Compound & Symmetry & Functional & Result \\
\hline
Am1 Cs2 F6 Na1 & Fm-3m, #225 & r2SCAN shifted to the HSE06 gap & photon energy at which the direct absorption coefficient reaches 10 μm⁻¹ 7.66 eV; α_direct at λ = 589 nm 0.00 per μm; ideal solar cell efficiency η (thickness L = 0.5 μm, direct absorption) 0.2 % \\
Br4 Cs2 I2 Se1 & I4/mmm, #139 & r2SCAN+rVV10 shifted to the HSE06 gap & photon energy at which the direct absorption coefficient reaches 10 μm⁻¹ 0.95 eV; ideal solar cell efficiency η (thickness L = 0.5 μm, direct absorption) 30.7 % \\